Calculated properties

Task: estimate the result of a mean-field microkinetic model on rev-vdW-DF2 (worse than guessing on published processes) for thermal atomic layer deposition of Ru on Ru(10-11) from Ru(tmm)(CO)3 and O2, with the metal precursor dosed first (doses: 10 Pa for 2 s then 100 Pa for 10 s, with 5 s purges, tmm: trimethylenemethane) (remark: this model missed its lab check; the model has no sink for the precursor's carbon, so any that stays limits growth; no sign that the precursor is stable; saturation is unsure, as dense layers rebuild the surface; rests on which adsorbates are assumed to crowd each other; the precursor may go on decomposing, so the real window may end far lower; the film may be impure).
Answer: upper temperature limit of the ALD window (scanned from 50 to 400 °C) 400 °C